Computed values

Compound & System & Theory & Remark & Result \\
\hline
aluminum adatom on the L1_2-type Al3Lu(100) face terminated by both aluminum and lutetium & most stable termination, unreconstructed & r²SCAN & not checked against measurements & effective formation energy (against the bulk, stoichiometric crystal at 300 °C) 1.13 eV \\
clean Mo(110) surface & surface Mo atom (bonded to H and 10 Mo; level with the adsorbate-free surface's top heavy atom; one of 2 alike) beside reacted H2O (split into OH (on Mo) and H (on Mo)), coverage = 0.89/nm2 & r2SCAN ΔSCF on r2SCAN+rVV10 geometries & other products may be lower & core-level Mo 3d5/2 binding energy (from the Fermi level, calibrated to one measured line) 227.65 eV; core-level Mo 3d5/2 binding-energy shift (relative to the substrate's own line) -0.24 eV; initial-state part of the Mo 3d5/2 shift (relative to the substrate's own line) -0.09 eV; final-state (screening) part of the Mo 3d5/2 shift (relative to the substrate's own line) -0.15 eV \\
S-site Sb in free-standing 2H-MoS2 single layer & - & r2SCAN+rVV10 & a lower bound, as the guest's own compounds aren't counted; not checked against measurements & formation energy when neutral (Mo-rich, with Sb from solid Sb) 1.16 eV; formation energy when neutral (S-rich, with Sb from solid Sb) 2.55 eV \\
gaseous CHCl3 & name: trichloromethane & ωB97M-V//ωB97X-D3(BJ) & not checked against measurements; spin-contaminated & anion vertical detachment energy (the anion is in loosely held pieces) 4.08 eV \\
AlMe3 adsorbed on θ-TaN(0001), with a full layer of NH in the places of the next N & coverage 1.12 per nm², intact & rev-vdW-DF2 & an idealized termination & shortest bond from adsorbate Al to surface N 2.08 Å \\
LaF3(0001) & reaction La(CO)2* + 3 F* → La vacancy + LaF3(CO)2(g) at a top La atom (originally bonded to 9 F), 1.33 nm² cell & r2SCAN+rVV10 & not checked against measurements; a state may be metastable & desorption energy of the etch product 3.67 eV \\
reaction Si(CH3)3(OC(CF3)(CHC(CF3)(O)))* → hfac* + Si(CH3)3* on Cu(111) & hfac: hexafluoroacetylacetonate & r2SCAN+rVV10//rev-vdW-DF2 & the same calculation in rev-vdW-DF2 missed its lab check & activation barrier from the adsorbed reactant 1.54 eV; energy of the transition state relative to the gas-phase reactant -0.01 eV \\
wz-GaN with a cation-site B concentration of 8.33% & (0001) film, εxx = εyy = -3%, single SQS cell (Ga44B4N48), single ferroelectric domain & r2SCAN+rVV10 & this method missed its lab check; functionals disagree widely & piezoelectric constant d33,f of a clamped film (along its normal) 0.13 pm/V \\